Computed values

Task: estimate the r²SCAN result for the complex formed by a Hf substitutional on Al and H at an interstitial site (Hf_Al–H_i) in wurtzite aluminum nitride in No. 186 (charge 0, Cs symmetry).
Answer: average H–Al bond length over 2 bonds to the defect H 1.805 Å and total spin magnetic moment 0 μB